Computed values

Sc3Zr3MnAs2 in P31m, neutral manganese-on-scandium antisite (Mn_Sc), 27-atom cell / DFT-PBEsol / average outward displacement of the defect's nearest neighbors: -0.032 Å / maximum host-atom displacement: 0.197 Å
2H-CuAlO2 in P63/mmc, Sc substituting for Cu, 1 in 8 / hybrid DFT (HSE06) (remark: doubtful: it includes the strain energy of another functional's geometry) / substitution energy: -0.47 eV
Al3PAs2 in Pm, antimony incorporated on the phosphorus sublattice (Sb_P) (site 1 of 2), 1 in 8 / M06-SX / computed largest energy gap near the Fermi level: 2.096 eV / computed energy gap between occupied and unoccupied states: 2.096 eV
Ag12Ga3Sn in P4/mmm, Li substituting for Ga (site 2 of 2), 1 in 6 / hybrid DFT (HSE06) / substitution energy: -0.66 eV
CsAg3F6 in P1, Hg substituting for Ag (site 1 of 3), 1 in 9 / DFT (r2SCAN) (remark: doubtful: the cells may be in different spin or electronic states, so their differences needn't come from the stated change) / computed largest energy gap near the Fermi level: 1.191 eV / computed energy gap between occupied and unoccupied states: 0.234 eV
Mg3Y3PdCuGa in P-6, cadmium incorporated on the copper sublattice (Cd_Cu), 16.7% Cd / hybrid DFT (HSE06) / density of states within about 0.4 eV of the Fermi energy: 0.587 states/eV per atom
Sc6ZrS8 in Fm-3m, neutral zirconium-on-sulfur antisite (Zr_S) (5-fold site), 30-atom cell, from the pure elements / PET-OMAD-S (machine-learned potential) / formation energy: 3.07 eV
Zr4AuC2As in P-6m2, tantalum incorporated on the zirconium sublattice (Ta_Zr) (site 2 of 2), 1 in 16 / DFT (r2SCAN) / substitution energy: 0.78 eV
Hf2CSn in R3m, neutral Hf vacancy (site 1 of 2), 28-atom cell, from the pure elements / DFT (r2SCAN) / formation energy: 4.14 eV
Ba2MnTe3 in Pnma / vdW-DF2 (remark: not the ground state) / maximum spin magnetic moment on a single atom: 4.106 μB
CsKO8Br2 in R-3m / mTASK / electron effective mass: 1.51 m₀
Sr2Ru2As2N in C2/m, Ge substituting for As, 1 in 8 / PET-OMAD-S (machine-learned potential) / substitution energy: 0.38 eV
Ti3Ge in Pm-3n, zinc incorporated on the germanium sublattice (Zn_Ge), 1 in 8 / DFT-PBEsol / density of states within about 0.4 eV of the Fermi energy: 1.359 states/eV per atom
Mg2NF in I41/amd, (001) surface, 5.0 Å film / hybrid DFT (HSE06) / computed direct band gap: 2.771 eV
WMn2Si(110) surface in Fm-3m, 4.1 Å film / DFT-PBEsol / net magnetic moment μ: 0.49 μB per atom
B6PAs3Sb2 in P3m1 / DD-r²SCANH / computed largest energy gap near the Fermi level: 1.046 eV / computed energy gap between occupied and unoccupied states: 1.046 eV